{"compound": "Zr2TlSe4", "space_group": "Cmcm, no. 63", "method": "r2SCAN+rVV10", "weighted surface energy γ̄ (Wulff shape) [J/m2]": 0.55, "dominant facet family's share of the equilibrium crystal shape (ECS) area [%]": 23, "flatness of the equilibrium crystal shape": 1.08, "particle elongation (Gibbs–Wulff construction)": 1.1, "particle sphericity from the Wulff construction": 0.93, "formation energy ΔE_f for a 5 nm crystallite [eV per atom]": -1.185}
{"compound": "SnW13V3As", "space_group": "I4mm, no. 107", "method": "r2SCAN meta-GGA", "weighted surface energy γ̄ (Wulff shape) [J/m2]": 0.78, "dominant facet family's share of the equilibrium crystal shape (ECS) area [%]": 82, "flatness of the equilibrium crystal shape": 8.85, "particle elongation (Gibbs–Wulff construction)": 1, "particle sphericity from the Wulff construction": 0.47}